{"formula": "surface reaction Ru(cyclo[CH₂CHCHCHCHCH])(C₆H₆)_ads → Ru(C₆H₆)_ads + cyclo[CH₂CHCHCHCHCH]_ads on Ru(101̄1)", "xc": "harmonic transition-state theory on r²SCAN+rVV10//rev-vdW-DF2", "remark": "the same calculation in rev-vdW-DF2 missed its lab check on barriers", "decadic logarithm of the forward rate coefficient in s⁻¹ at 200 °C": 10.5, "decadic logarithm of the forward rate coefficient in s⁻¹ at 300 °C": 11.0, "decadic logarithm of the forward rate coefficient in s⁻¹ at 400 °C": 11.3, "log10(k_rev/s⁻¹) at 300 °C, per site at unit coverages": 8.7}
{"formula": "HCOOH* → COOH* + H* on Mo(110) precovered with 10.7 F/nm²", "case": "supercell area of 1.12 nm²", "xc": "harmonic transition-state theory on optB88-vdW//rev-vdW-DF2", "remark": "the same calculation in rev-vdW-DF2 missed its lab check on clean surfaces' barriers; the layer rearranges into a higher form than its reference, and a lower one may exist; the layer has a lower arrangement that the search missed; the barrier may be too high, as the path starts above the reactants' lowest state", "decadic logarithm of the forward rate coefficient in s⁻¹ at 200 °C": 8.5, "decadic logarithm of the forward rate coefficient in s⁻¹ at 300 °C": 9.3, "decadic logarithm of the forward rate coefficient in s⁻¹ at 400 °C": 9.8, "log10(k_rev/s⁻¹) at 300 °C, per site at unit coverages": 3.6}